DFT results

We ran r²SCAN on MgNi14Ta (P4/mmm) and found that its maximum ρλ over the transport axes is 19.7 ×10⁻¹⁶ Ω m² and its spin polarisation of the current is 45 %.